compound  space group  functional  electron DOS mass [mₑ]  m*_e along the lightest axis [mₑ]  effective electron mass m_n* in the direction of largest mass [mₑ]  splitting between the lowest and next conduction bands at the conduction band minimum [eV]  DOS effective mass m_d* for holes [mₑ]  minimum eigenvalue of the hole effective-mass tensor [mₑ]
zirconium germanate (ZrGeO₄)  I4₁/a  r²SCAN  3.90  0.92  3.70  0.51  9.18  2.27
scheelite-type calcium molybdate  -  r²SCAN  3.05  2.49  5.25  0.42  6.05  2.20
cubic rubidium lead iodide  -  r²SCAN+rVV10  0.73  0.21  0.21  0.00  0.14  0.15